First-principles data

When trigonal RhKSe₂ (P3̄m1, trigonal) is calculated with OFR2, the volume is 22.6 Å³/atom.
We ran PBEsol on hexagonal Rh₃Sc₃Ge₂Si (P6̄2m, hexagonal) and found that its calculated band gap is 0.00 eV.